Computed values

According to HSE06 hybrid DFT, CuAgB₂Se₄ in I4̄ (ε_biax = +0.5% in the (001) plane) has a calculated energy gap of 2.64 eV.

At the HSE06 hybrid DFT level, VCoGe2 in P4/nmm (+1% biaxial strain in the (001) plane) shows an atomic volume of 13.4 Å³/atom.

At the rVV10 level, C₁₂Cl₈AuN₅O₃ in C2 shows a ρ of 2.396 g/cm3, a nearest-neighbor distance averaged over all atoms of 1.452 angstrom, a unit-cell edge length a of 27.53 angstrom, a unit-cell edge length b of 10.19 angstrom, a unit-cell edge length c of 3.702 angstrom and a β (conventional cell) of 97.63 °.

At the rMS-RPBEl level, Ti₃VPt₂Si₃ in P3m1 (remark: doubtful: the average over energy may be far from the value at the Fermi level itself, and can even change the other way) shows a density of states within about 0.2 eV of the Fermi energy of 0.682 states/eV per atom.

At the vdW-DF-cx level, gamma-MgH₂ (-0.8% [010] uniaxial strain) shows a conduction-band effective mass of 0.51 m_0.

According to SCAN, TaNbC₂ in C2/m (C2/m-type ordering) has a calculated energy gap of 0.00 eV.

At the DFT-LDA level, Pb₃STe₂ in P3m1 (remark: doubtful) shows a conduction-band effective mass of 0.23 m_0.

According to B1WC, Hg₃S₂Se in P6₃mc has a calculated energy gap of 0.00 eV.

At the DFT (PBEsol) level, wurtzite GaAs in P6₃mc (shear strain of +1.8% between the [0001] and [11̄00] directions) shows a hole conductivity effective mass (directional harmonic mean) of 0.071 m_0, a median photon energy hν for optical transitions of 3.538 eV, a strain-induced change in total energy of 0.776 meV atom⁻¹ and a σ_shear of 0.600 GPa. In the lab, unstrained GaAs (zinc blende, F-43m) shows a hole mass of 0.5 m_e.

At the BLYP level, GeBi₂Se₂Te₂ in R3̄m (under an applied pressure of 4 GPa) shows a density of states within about 0.2 eV of the Fermi energy of 0.435 states/eV per atom.

At the HSE06 hybrid DFT level, Mg₅Ni₃O₈ in R3̄m (120° spin configuration) shows a magnetic moment of 0.00 μB per atom.

At the r²SCAN0 level, beta-GaS (-0.75% [112̄0] uniaxial strain) shows a calculated Eg^dir of 3.854 eV. Measurements on unstrained GaS (hexagonal, P63/mmc) find a smallest direct gap of 3.05 eV.

According to HSE06 hybrid DFT, HfNb₄ in C2/m (in the TiNb₄ lattice) has a density of states within about 0.2 eV of the Fermi energy of 1.006 states/eV per atom.

According to HSE06+D3, C7H5AtO2 in P21 has a calculated energy gap of 3.12 eV.

At the SevenNet-0 (machine-learned potential) level, Sc₃Pt₂Ga in Immm (ε_biax = +0.5% in the (010) plane) shows a strain-induced change in total energy of 0.338 meV atom⁻¹ and an average in-plane stress (σxx + σyy)/2 (tensile > 0) of 0.549 GPa.

According to r2SCAN meta-GGA, Pb₃Si₁₃ in R3m (-1.5% [0001] uniaxial strain) has an atomic volume of 23.0 Å³/atom.